First-principles data

DD-r2SCAN run on 2H-WSe₂, vacant Se site (Va_Se), M_tot = 0 μ_B at q = 0, M_tot = 1 μ_B at q = -1 finished: offset ΔQ of the potential energy curve minima for charge states 0 and -1 = 2.24 amu^½ Å, ΔR_max between charge states 0 and -1 = 0.09 Å
HSE06 run on tungstenite (WS₂) in P6₃/mmc, Cl at the S position (Cl_S), M_tot = 0 μ_B at q = +1, M_tot = 1 μ_B at q = 0 finished: offset ΔQ of the potential energy curve minima for charge states +1 and 0 = 2.52 amu^½ Å, ΔR_max between charge states +1 and 0 = 0.24 Å
HSE06 run on cuprite (Cu₂O), interstitial H (Hᵢ), overall spin moment 0 μB when the defect charge is +1, 1 μB when it is 0, metastable arrangement when it is 0 finished: offset ΔQ of the potential energy curve minima for charge states +1 and 0 = 12.96 amu^½ Å, ΔR_max between charge states +1 and 0 = 0.97 Å
HSE06 run on wurtzite AlN, vacancy–S complex (Va_Al–S_N), overall spin moment 2 μB when the defect charge is 0, 1 μB when it is -1, metastable arrangement when it is -1 finished: offset ΔQ of the potential energy curve minima for charge states 0 and -1 = 1.23 amu^½ Å, ΔR_max between charge states 0 and -1 = 0.12 Å
HISS run on α-quartz SiO₂, H–vacancy complex (Hᵢ–Va_Si), spin moment 1 μB at q = 0, 0 μB at q = -1, metastable structure at q = 0 and -1 finished: offset ΔQ of the potential energy curve minima for charge states 0 and -1 = 2.97 amu^½ Å, ΔR_max between charge states 0 and -1 = 0.38 Å
HSE06 run on zinc-blende InP in F4̄3m, antisite In on the P sublattice (In_P), M_tot = 1 μ_B at q = -1, M_tot = 0 μ_B at q = -2 finished: offset ΔQ of the potential energy curve minima for charge states -1 and -2 = 3.09 amu^½ Å, ΔR_max between charge states -1 and -2 = 0.11 Å
HSE06 run on a Ge vacancy near the interface of SiO2 on Si0.5Ge0.5(001) strained to Si, 2.0 Å into the Si0.5Ge0.5 from interface 2, at a site bonded to 1 Ge + 3 Si (remark: one site in one model; one charge is only metastable; the defect moves or rebonds away from this site; includes a wider rearrangement of the stack; its rebonding leaves an atom further out short of a bond; not converged with the cell's size; this method missed its lab check; includes rebonding) finished: total mass-weighted displacement, 0/-3 = 32.3 amu^½ Å
r²SCAN run on zinc-blende GaAs, antisite Ga on the As sublattice (Ga_As), M_tot = 3 μ_B at q = +1, M_tot = 2 μ_B at q = 0 (remark: the spin is unsure; one charge would lose its carrier to a band) finished: offset ΔQ of the potential energy curve minima for charge states +1 and 0 = 2.32 amu^½ Å, ΔR_max between charge states +1 and 0 = 0.10 Å
HSE06 run on bixbyite In₂O₃, vacancy–F complex (Va_In–F_O), In sublattice position coordinated by 6 O atoms, mean separation 2.19 Å, total spin magnetization 1 μB (charge state -1), 0 μB (charge state -2) (remark: one charge is never the lowest (negative U)) finished: offset ΔQ of the potential energy curve minima for charge states -1 and -2 = 3.20 amu^½ Å, ΔR_max between charge states -1 and -2 = 0.17 Å
HSE06 run on nitrogen substituting for oxygen near the interface of amorphous Al₂O₃ on amorphous InGa₃Zn₂O₈, 2.5 Å deep in the a-InGa₃Zn₂O₈ layer measured from interface 1, bonded to 2 Ga and 2 Zn (remark: one site in one model; a metastable level; the glass itself may hold the carrier; includes a wider rearrangement of the stack; this method missed its lab check; includes rebonding) finished: total mass-weighted displacement, +1/0 = 16.3 amu^½ Å
DD-r2SCAN run on tetragonal rutile SnO₂, Co at the Sn position (Co_Sn), M_tot = 2 μ_B at q = +1, M_tot = 1 μ_B at q = 0 (remark: the spin is unsure) finished: offset ΔQ of the potential energy curve minima for charge states +1 and 0 = 1.29 amu^½ Å, ΔR_max between charge states +1 and 0 = 0.04 Å
HISS run on monoclinic ZrO₂, As at the O position (As_O), O sublattice position coordinated by 3 Zr atoms, mean separation 2.09 Å, total spin magnetization 1 μB (charge state +2), 0 μB (charge state +1) (remark: it has rearranged away from the named sites; one charge is never the lowest (negative U)) finished: offset ΔQ of the potential energy curve minima for charge states +2 and +1 = 4.34 amu^½ Å, ΔR_max between charge states +2 and +1 = 0.37 Å
HSE06 run on θ-Al₂O₃, Hf at the Al position (Hf_Al), Al sublattice position coordinated by 6 O atoms, mean separation 1.93 Å, total spin magnetization 0 μB (charge state +1), 1 μB (charge state 0) finished: offset ΔQ of the potential energy curve minima for charge states +1 and 0 = 2.89 amu^½ Å, ΔR_max between charge states +1 and 0 = 0.17 Å
HSE06 run on c-Si, Te–Ga complex (Te_Si–Ga_Si), M_tot = 0 μ_B at q = +1, M_tot = 1 μ_B at q = 0 (remark: depends on the cell's size) finished: offset ΔQ of the potential energy curve minima for charge states +1 and 0 = 0.69 amu^½ Å, ΔR_max between charge states +1 and 0 = 0.04 Å
HSE06 run on zinc-blende GaP, Zr at the Ga position (Zr_Ga), M_tot = 1 μ_B at q = 0, M_tot = 2 μ_B at q = -1 finished: offset ΔQ of the potential energy curve minima for charge states 0 and -1 = 1.02 amu^½ Å, ΔR_max between charge states 0 and -1 = 0.03 Å
HSE06 run on C vacancy near the interface of Al₂O₃ on the (0001) face of 4H-SiC, site bound to 4 Si in 4H-SiC, 1.4 Å from interface 1, where its (0001) silicon face meets Al₂O₃ (remark: one site in one model; the defect moves or rebonds away from this site; this method missed its lab check; includes rebonding) finished: total mass-weighted displacement, +2/0 = 12.3 amu^½ Å
HISS run on ZrSiO₄ in I4₁/amd, La at the Zr position (La_Zr), M_tot = 2 μ_B at q = +1, M_tot = 1 μ_B at q = 0 finished: offset ΔQ of the potential energy curve minima for charge states +1 and 0 = 2.41 amu^½ Å, ΔR_max between charge states +1 and 0 = 0.18 Å
HSE06 run on monoclinic HfO₂ in P2₁/c, vacancy–C complex (Va_O–C_O), 4-fold Hf-coordinated O site (mean distance 2.20 Å) and 3-fold Hf-coordinated O site (mean distance 2.08 Å), total magnetic moment 1 μB for q = -1 and 0 μB for q = -2, metastable configuration for q = -2 finished: offset ΔQ of the potential energy curve minima for charge states -1 and -2 = 3.32 amu^½ Å, ΔR_max between charge states -1 and -2 = 0.15 Å
HSE06 run on cubic diamond (C), substitutional In (In_C), M_tot = 1 μ_B at q = 0, M_tot = 0 μ_B at q = -1 finished: offset ΔQ of the potential energy curve minima for charge states 0 and -1 = 0.49 amu^½ Å, ΔR_max between charge states 0 and -1 = 0.03 Å
HISS run on hexagonal La2O3 in P-3m1, C on La's site, net spin 0 μB at charge -1 and 1 μB at charge -2, in a metastable form at charge -1 (remark: it has rearranged away from the named sites; one charge is never the lowest (negative U); the same atoms are lower as another defect) finished: offset ΔQ of the potential energy curve minima for charge states -1 and -2 = 3.23 amu^½ Å, ΔR_max between charge states -1 and -2 = 0.28 Å
DD-r2SCAN run on 4H-SiC, Sc–O complex (Sc_Si–O_C), hexagonal C site plus cubic (k) Si site, M(q = 0) = 1 μ_B, M(q = -1) = 0 μ_B finished: offset ΔQ of the potential energy curve minima for charge states 0 and -1 = 1.53 amu^½ Å, ΔR_max between charge states 0 and -1 = 0.23 Å
DD-r2SCAN run on tetragonal SrTiO₃ in I4/mcm, Al at the Ti position (Al_Ti), M_tot = 2 μ_B at q = +1, M_tot = 1 μ_B at q = 0 (remark: one charge is never the lowest (negative U); depends on the cell's size; may include a distortion of the host itself) finished: offset ΔQ of the potential energy curve minima for charge states +1 and 0 = 2.27 amu^½ Å, ΔR_max between charge states +1 and 0 = 0.16 Å
HSE06 run on indium substituting for hafnium near the interface of amorphous HfO₂ on amorphous InGa₃Zn₂O₈, 6-coordinated site (all O) in amorphous HfO₂, 0.6 Å away from interface 2 (remark: one site in one model; a metastable level; includes a wider rearrangement of the stack; involves a charge at which the stack's own anions bond to each other; not converged with the cell's size; this method missed its lab check; includes rebonding) finished: total mass-weighted displacement, +1/0 = 23.5 amu^½ Å
r²SCAN run on beta-Ga₂O₃, Se at the O position (Se_O), on O bonded to 4 Ga at 2.01 Å on average, magnetization 0 μB per cell at charge +4 and 1 μB per cell at charge +3, not the lowest-energy form at charge +3 (remark: it has rearranged away from the named sites; one charge is never the lowest (negative U); an unsure charge correction) finished: offset ΔQ of the potential energy curve minima for charge states +4 and +3 = 3.71 amu^½ Å, ΔR_max between charge states +4 and +3 = 0.35 Å
HISS run on sinoite (Si₂N₂O), Co at the Si position (Co_Si), M_tot = 4 μ_B at q = -1, M_tot = 3 μ_B at q = -2 finished: offset ΔQ of the potential energy curve minima for charge states -1 and -2 = 1.29 amu^½ Å, ΔR_max between charge states -1 and -2 = 0.17 Å
DD-r2SCAN run on hafnon (HfSiO₄), antisite Si on the Hf sublattice (Si_Hf), M_tot = 0 μ_B at q = 0, M_tot = 1 μ_B at q = -1 finished: offset ΔQ of the potential energy curve minima for charge states 0 and -1 = 5.56 amu^½ Å, ΔR_max between charge states 0 and -1 = 0.50 Å
HSE06+D3(BJ) run on hydrogen interstitial (H_i) in the vicinity of the monolayer WSe₂/a-HfO₂ interface, 4.0 Å from interface 1 in a-HfO₂, bonded to 1 O for q = +1 and to 2 Hf for q = -1 (remark: one site in one model; this method missed its lab check; includes rebonding) finished: total mass-weighted displacement, +1/-1 = 8.2 amu^½ Å
HSE06 run on unbroken Ge-Si bond near the SiO₂-on-Ge(001) interface, site with 2 Ge, 1 O and 1 Si neighbors in amorphous SiO₂, 0.2 Å away from interface 2 (remark: one site in one model; one charge is only metastable; includes a wider rearrangement of the stack; the defect moves or rebonds away from this site; a lower state of another sort isn't counted; not converged with the cell's size; this method missed its lab check; includes rebonding) finished: total mass-weighted displacement, +2/0 = 21.9 amu^½ Å
DD-r2SCAN run on rutile TiO2 in P42/mnm, vacancy of Ti, net spin 1 μB at charge -1 and 0 μB at charge -2, in a metastable form at charge -2 (remark: one charge is never the lowest (negative U); depends on the cell's size) finished: offset ΔQ of the potential energy curve minima for charge states -1 and -2 = 3.14 amu^½ Å, ΔR_max between charge states -1 and -2 = 0.22 Å
DD-r2SCAN run on zinc-blende AlAs in F4̄3m, Cr at the Al position (Cr_Al), M_tot = 3 μ_B at q = 0, M_tot = 4 μ_B at q = -1 finished: offset ΔQ of the potential energy curve minima for charge states 0 and -1 = 2.31 amu^½ Å, ΔR_max between charge states 0 and -1 = 0.13 Å
DD-r2SCAN run on cubic Sc₂O₃, vacant Sc site (Va_Sc), Sc sublattice position coordinated by 6 O atoms, mean separation 2.12 Å, total spin magnetization 0 μB (charge state +1), 1 μB (charge state 0) (remark: the spin is unsure; may be a broken-symmetry spin state) finished: offset ΔQ of the potential energy curve minima for charge states +1 and 0 = 2.07 amu^½ Å, ΔR_max between charge states +1 and 0 = 0.18 Å
HSE06 run on O vacancy near where SiO₂ meets the (11̄00) face of 4H-SiC, 2-coordinated site (all Si) in amorphous SiO₂, 1.3 Å away from interface 1 (remark: one site in one model; one charge is only metastable; its rebonding leaves an atom further out short of a bond; not converged with the cell's size; this method missed its lab check; includes rebonding) finished: total mass-weighted displacement, +2/0 = 9.5 amu^½ Å